DD-r2SCAN predicts that N on O's site next to Si on Hf's site in HfO2 (space group Pca21) (in its lowest form at each charge) (remark: not checked against measurements) has a min eig(P_ij), elastic dipole tensor, q = +3, E_F − E_VBM = 0 (positive for expansion) of -9.6 eV, an intermediate principal value of the force dipole tensor (elastic dipole, positive for dilation of the crystal) in the +3 charge state, E_F at the valence band top of -1.3 eV and a maximum principal elastic dipole, charge +3, E_F − E_VBM = 0 (positive for expansion) of 1.2 eV.